With DFT (r2SCAN), we obtain for Co_Ag (4-fold site) in Ag3PO4 in P-1 (1 in 12) an a-axis length of 4.725 Å, a length of lattice vector b of 5.713 Å, a lattice parameter c of 9.218 Å, a ⟨d⟩ from the doped site to its 4 NNs of 2.056 Å and a ΔV/V (per-atom volumes) of -1.593 %.
With DFT (r2SCAN), we obtain for Ba2Rh5Ge4 in Fmmm an a-axis length of 5.880 Å, a length of lattice vector b of 10.51 Å and a lattice parameter c of 14.14 Å.
With DFT (r2SCAN), we obtain for Pb_Li (8-fold site) in Li9NS3 in Pm-3m (1 in 36) an a-axis length of 5.587 Å, an average distance from the dopant site to its nearest neighbor of 2.252 Å and a ΔV/V (per-atom volumes) of 5.742 %.
Calculations on Be2Cl3I in Cm with r2SCAN+D3(BJ) yield an a-axis length of 11.77 Å, a length of lattice vector b of 5.371 Å and a lattice parameter c of 5.504 Å.
Calculations on Sn_In (site 2 of 2) in Sc12ZnIn3 in P4/mmm (1 in 6) with DFT (r2SCAN) yield an a-axis length of 4.495 Å, a lattice parameter c of 17.92 Å, a ⟨d⟩ from the doped site to its 12 NNs of 3.191 Å and a ΔV/V (per-atom volumes) of -0.160 %.
Calculations on As substituting for Se (site 1 of 3) in Ag3BiSe4 in Pmn21 (1 in 16) with DFT (r2SCAN) yield an a-axis length of 8.486 Å, a length of lattice vector b of 7.444 Å, a lattice parameter c of 7.130 Å, a ⟨d⟩ from the doped site to its 4 NNs of 2.584 Å and a ΔV/V (per-atom volumes) of -0.603 %.
With DFT (r2SCAN), we obtain for Mo_Nb (next to 2 C and 4 N) in TiNb3C2N2 in I4/mmm (1 in 12) an a-axis length of 4.407 Å, a lattice parameter c of 8.790 Å, a ⟨d⟩ from the doped site to its 6 NNs of 2.225 Å and a ΔV/V (per-atom volumes) of -0.414 %.
Calculations on a (100) surface slab of WIr3 (about 9 Å thick ({0001} on the underlying hexagonal axes)) with DFT (PBEsol) yield an a-axis length of 4.789 Å, a length of lattice vector b of 5.501 Å, an average distance from each atom to its closest neighbor of 2.617 Å and a thickness between the outermost atoms of 6.534 Å.
Calculations on Ga_Ge (site 1 of 3) in MgLa2Ir3Ge4 in C222 (1 in 12) with DFT (r2SCAN) yield an a-axis length of 6.098 Å, a length of lattice vector b of 6.104 Å, a lattice parameter c of 10.45 Å, a ⟨d⟩ from the doped site to its 4 NNs of 2.522 Å and a ΔV/V (per-atom volumes) of -0.055 %.
Calculations on Sn_P (next to 3 Al and 1 Ga) in Ga2AlPSb2 in P1 (1 in 6) with DFT (r2SCAN) yield an a-axis length of 4.208 Å, a length of lattice vector b of 8.430 Å, a lattice parameter c of 9.413 Å, a ⟨d⟩ from the doped site to its 4 NNs of 2.657 Å and a ΔV/V (per-atom volumes) of 1.984 %.
With hybrid DFT (HSE06), we obtain for C_O in geikielite (MgTiO3) in R-3 (1 in 24) an a-axis length of 5.061 Å, a lattice parameter c of 14.00 Å, a ⟨d⟩ from the doped site to its 4 NNs of 2.157 Å and a ΔV/V (per-atom volumes) of 1.447 %.
Calculations on In_Zr in Rb2ZrCl4Br2 in I4/m (1 in 4) with DFT (r2SCAN) yield an a-axis length of 7.369 Å, a lattice parameter c of 10.38 Å, a ⟨d⟩ from the doped site to its 6 NNs of 2.573 Å and a ΔV/V (per-atom volumes) of -0.693 %.
Calculations on Pt5Cu in Cmmm with DFT (r2SCAN) yield an a-axis length of 3.884 Å, a length of lattice vector b of 11.73 Å, a lattice parameter c of 3.885 Å, a ρ of 19.49 g cm⁻³, an average distance from each atom to its closest neighbor of 2.719 Å and a shortest interatomic contact of 2.704 Å.
With DFT (r2SCAN), we obtain for Au_Cu (site 1 of 8) in RuCu8Al3 in P3m1 (3.12% Au) an a-axis length of 4.123 Å, a lattice parameter c of 10.12 Å, a ⟨d⟩ from the doped site to its 14 NNs of 2.761 Å and a ΔV/V (per-atom volumes) of 1.172 %.
With DFT (r2SCAN), we obtain for La2AgNi3As4 in P-4m2 an a-axis length of 4.322 Å, a lattice parameter c of 9.675 Å, a ρ of 7.916 g cm⁻³, an average distance from each atom to its closest neighbor of 2.591 Å and an avg. distance from Ag to its 4 NNs of 2.580 Å.
With DFT (r2SCAN), we obtain for LaPtGaN in P4/nmm an a-axis length of 3.973 Å and a lattice parameter c of 8.944 Å.